First-principles data

Task: estimate the r2SCAN+rVV10 result for ordered Y3SiTe1.5S0.5 in C2/m.
Answer: worst-axis ρ_0λ 42.5 ×10⁻¹⁶ Ω m²

Task: estimate the r2SCAN+rVV10 result for ClIn2Te in Pmmn.
Answer: worst-axis ρ_0λ 115 ×10⁻¹⁶ Ω m²